{"compound": "BN", "space_group": "F-43m", "system": "Cr on B's site, in its lowest form at each charge", "method": "DD-r2SCAN", "remark": "not checked against measurements", "relaxation volume in charge state 0 [Å^3]": 10.4, "lower bound over defect orientations of the formation energy change per unit tensile biaxial strain in the (001) plane, defect charge 0 [meV/%]": -472, "(dE_f/dε_∥)_max over orientations, (001) biaxial strain, tension positive, q = 0 [meV/%]": -394, "strain derivative of the defect formation energy for uniaxial stress along [110] (tensile strain positive), charge state 0, minimum over defect orientations [meV/%]": -308, "rate of change of the formation energy with uniaxial-stress tensile strain along [110], q = 0, highest value over orientations [meV/%]": -168}
{"compound": "baddeleyite (O2Zr)", "system": "N at the O position, lowest-energy configuration for each charge state", "method": "r²SCAN", "remark": "not checked against measurements", "relaxation volume in charge state -1 with the Fermi level at the valence band maximum [Å^3]": 3.4, "charge-state -1 relaxation volume, Fermi level pinned to the conduction band edge [Å^3]": 3.3, "biaxial strain coefficient of the formation energy ((001) plane, tensile strain positive) in charge state -1, Fermi energy at the valence-band maximum [meV/%]": -60, "slope of defect formation energy vs. tensile strain, uniaxial stress along [100], charge -1, Fermi level at the valence band edge [meV/%]": -57}
{"compound": "N2OSi2", "space_group": "Cmc21", "system": "Fe at the Si position, lowest-energy configuration for each charge state", "method": "HSE06", "remark": "not checked against measurements", "relaxation volume in charge state -1 with the Fermi level at the valence band maximum [Å^3]": 11.4, "charge-state -1 relaxation volume, Fermi level pinned to the conduction band edge [Å^3]": 2.1}
{"compound": "β-N4Si3", "space_group": "P63/m", "system": "O interstitial defect, lowest-energy configuration for each charge state", "method": "r²SCAN", "remark": "not checked against measurements", "relaxation volume in charge state +1 with the Fermi level at the valence band maximum [Å^3]": 10.3, "charge-state +1 relaxation volume, Fermi level pinned to the conduction band edge [Å^3]": 12.6}
{"compound": "titanium silicide (TiSi2)", "space_group": "Cmcm", "system": "hydrogen displaced off-center from the silicon lattice site, Si 4c site with nearest-neighbor Si at 2.38 Å", "method": "r²SCAN", "ΔV_rel, 216-site supercell [Å^3]": -3.6, "nearest defect atom–Ti distance [angstrom]": 2.02, "off-center displacement of the H defect atom [angstrom]": 1.18, "Bader charge of the H defect atom [e]": -0.47}
{"compound": "fluorite-type CoSi2", "system": "Re at the Co position", "method": "PBEsol", "remark": "not checked against measurements", "Ω_rel [Å^3]": 9.5, "biaxial strain coefficient of the defect formation energy ((001) plane, tensile positive), lowest value over all orientations [meV/%]": -181, "largest (most positive or least negative) strain derivative of the formation energy among defect orientations, (001) biaxial tension [meV/%]": -45, "minimum ∂E_form/∂ε over orientations, uniaxial tension along [100] with lateral relaxation [meV/%]": -56, "strain derivative of the defect formation energy for uniaxial stress along [100] (tensile strain positive), maximum over defect orientations [meV/%]": 29}
{"compound": "theta-CuAl2", "space_group": "I4/mcm", "system": "Cu on Al's site", "method": "r²SCAN", "remark": "not checked against measurements", "Ω_rel [Å^3]": -4.3, "strain derivative of the formation energy under tensile biaxial strain in the (001) plane [meV/%]": -2, "formation energy change per unit tensile strain under [100] uniaxial stress [meV/%]": -1}
{"compound": "indium gallium zinc oxide (InGaZnO4)", "space_group": "P2/m", "system": "O–Al complex (O_{i}–Al_{Zn}), cation-ordered structure, lowest-energy configuration for each charge state", "method": "DD-r2SCAN", "remark": "not checked against measurements", "relaxation volume in charge state -1 with the Fermi level at the valence band maximum [Å^3]": 4.5, "charge-state -1 relaxation volume, Fermi level pinned to the conduction band edge [Å^3]": 0.8, "biaxial strain coefficient of the formation energy ((001) plane, tensile strain positive) in charge state -1, Fermi energy at the valence-band maximum [meV/%]": -273, "slope of defect formation energy vs. tensile strain, uniaxial stress along [100], charge -1, Fermi level at the valence band edge [meV/%]": -95}
{"compound": "β-Ga2O3", "system": "Li–Cl complex (Li_{Ga}–Cl_{O}), lowest-energy configuration for each charge state", "method": "r²SCAN", "remark": "not checked against measurements", "relaxation volume in charge state -1 with the Fermi level at the valence band maximum [Å^3]": 8.1, "charge-state -1 relaxation volume, Fermi level pinned to the conduction band edge [Å^3]": 0.9, "biaxial strain coefficient of the formation energy ((001) plane, tensile strain positive) in charge state -1, Fermi energy at the valence-band maximum [meV/%]": -113, "slope of defect formation energy vs. tensile strain, uniaxial stress along [100], charge -1, Fermi level at the valence band edge [meV/%]": -14}
{"compound": "HfZrO4", "space_group": "Pc", "system": "interstitial H, an ordered alloy, in its lowest form at each charge", "method": "r²SCAN", "remark": "not checked against measurements", "relaxation volume in charge state -1 with the Fermi level at the valence band maximum [Å^3]": 3.1, "charge-state -1 relaxation volume, Fermi level pinned to the conduction band edge [Å^3]": 1.0, "biaxial strain coefficient of the formation energy ((001) plane, tensile strain positive) in charge state -1, Fermi energy at the valence-band maximum [meV/%]": -18, "slope of defect formation energy vs. tensile strain, uniaxial stress along [100], charge -1, Fermi level at the valence band edge [meV/%]": 45}
{"compound": "nickel silicide (NiSi2)", "space_group": "Fm-3m", "system": "Rh at the Ni position", "method": "RPBE", "remark": "not checked against measurements", "Ω_rel [Å^3]": 4.7, "strain derivative of the formation energy under tensile biaxial strain in the (001) plane [meV/%]": -23, "formation energy change per unit tensile strain under [100] uniaxial stress [meV/%]": -7}
{"compound": "4H-CSi", "system": "B at the Si position, lowest-energy configuration for each charge state", "method": "DD-r2SCAN", "remark": "not checked against measurements", "relaxation volume in charge state 0 [Å^3]": -3.9, "rate of change of formation energy with (001) in-plane biaxial tensile strain at charge 0 [meV/%]": 92, "strain derivative of the defect formation energy for uniaxial stress along [100] (tensile strain positive), charge state 0, minimum over defect orientations [meV/%]": 24, "rate of change of the formation energy with uniaxial-stress tensile strain along [100], q = 0, highest value over orientations [meV/%]": 62}
{"compound": "Au", "space_group": "Fm-3m", "system": "interstitial H", "method": "r²SCAN", "ΔV_rel, 216-site supercell [Å^3]": 5.3, "nearest defect atom–Au distance [angstrom]": 1.90, "Bader charge of the H defect atom [e]": -0.04}
{"compound": "alpha-Ti", "space_group": "P63/mmc", "system": "vacancy of Ti, in the lowest form on its migration path", "method": "PBEsol", "remark": "this method missed its lab check", "Ω_rel [Å^3]": -6.7}
{"compound": "C", "space_group": "Fd-3m", "system": "interstitial F, in the lowest form on its migration path", "method": "DD-r2SCAN", "remark": "depends on the cell's size; a rival form or path lies close; the same calculation in r2SCAN missed its lab check", "relaxation volume in charge state -1 with the Fermi level at the valence band maximum [Å^3]": 13.0, "charge-state -1 relaxation volume, Fermi level pinned to the conduction band edge [Å^3]": 12.1}
{"compound": "Ru", "system": "substitutional Be", "method": "r²SCAN", "remark": "the same calculation in PBEsol missed its lab check", "Ω_rel [Å^3]": -2.9, "strain derivative of the formation energy under tensile biaxial strain in the (001) plane [meV/%]": 102, "formation energy change per unit tensile strain under [100] uniaxial stress [meV/%]": 38}
{"compound": "zinc blende SZn", "system": "H–H complex (H_{i}–H_{i}), lowest-energy configuration for each charge state", "method": "r²SCAN", "remark": "the pair may not be bound; not checked against measurements", "relaxation volume in charge state +2 with the Fermi level at the valence band maximum [Å^3]": 28.6, "charge-state +2 relaxation volume, Fermi level pinned to the conduction band edge [Å^3]": 47.3, "min. slope of formation energy vs. (001) biaxial tensile strain across orientational variants of the defect, q = +2, E_F = VBM [meV/%]": -119, "max. slope of formation energy vs. (001) biaxial tensile strain across orientational variants of the defect, q = +2, E_F = VBM [meV/%]": -105, "minimum ∂E_form/∂ε over orientations, uniaxial tension along [110] with lateral relaxation, charge state +2, Fermi level at E_v [meV/%]": -75, "upper limit over orientations of the formation energy vs. tensile strain slope, uniaxial stress along [110], charge +2, Fermi energy at the valence band edge [meV/%]": -48}
{"compound": "cubic NZr", "system": "Ru at the Zr position", "method": "r²SCAN", "remark": "not checked against measurements", "Ω_rel [Å^3]": -3.8, "strain derivative of the formation energy under tensile biaxial strain in the (001) plane [meV/%]": 99, "formation energy change per unit tensile strain under [100] uniaxial stress [meV/%]": 41}
{"compound": "Al-Ti compound Al2Ti", "space_group": "Cmmm", "system": "Ti on the Al site, the 2d Al site, with the a axis shorter than b", "method": "r²SCAN", "remark": "it's magnetic in only some functionals", "ΔV_rel, 216-site supercell [Å^3]": 4.3, "nearest defect atom–Ti distance [angstrom]": 2.78, "Bader charge of the Ti defect atom [e]": 0.73, "μ_Ti of the defect atom (local, > 0 if aligned with the cell moment) [μ_B]": 1.00}
{"compound": "α-Al2O3", "system": "K interstitial defect, at the energy minimum of the migration path", "method": "PBEsol", "remark": "a rival form or path lies close; not checked against measurements", "relaxation volume in charge state +1 with the Fermi level at the valence band maximum [Å^3]": 24.7, "charge-state +1 relaxation volume, Fermi level pinned to the conduction band edge [Å^3]": 32.9}
{"compound": "CsCl-type AlNi", "system": "Pd at the Ni position", "method": "RPBE", "remark": "not checked against measurements", "Ω_rel [Å^3]": 5.4, "strain derivative of the formation energy under tensile biaxial strain in the (001) plane [meV/%]": -35, "formation energy change per unit tensile strain under [100] uniaxial stress [meV/%]": -10}
{"compound": "Ni-Al compound Ni2Al3", "space_group": "P-3m1", "system": "Mg at the Al position, Al site with multiplicity 1 and Wyckoff letter a", "method": "r²SCAN", "ΔV_rel, 180-site supercell [Å^3]": 4.1, "nearest defect atom–Ni distance [angstrom]": 2.48, "Bader charge of the Mg defect atom [e]": 1.58}
{"compound": "molybdenum silicide (Mo3Si)", "space_group": "Pm-3n", "system": "missing Si atom", "method": "r²SCAN", "ΔV_rel, 128-site supercell [Å^3]": -4.1}
{"compound": "zinc oxide (ZnO)", "system": "vacancy–vacancy complex (V_{Zn}–V_{O}), lowest-energy configuration for each charge state", "method": "DD-r2SCAN", "remark": "not checked against measurements", "relaxation volume in charge state 0 [Å^3]": 7.9, "rate of change of formation energy with (001) in-plane biaxial tensile strain at charge 0 [meV/%]": -97, "strain derivative of the defect formation energy under uniaxial tension along [100], charge state 0 [meV/%]": -26}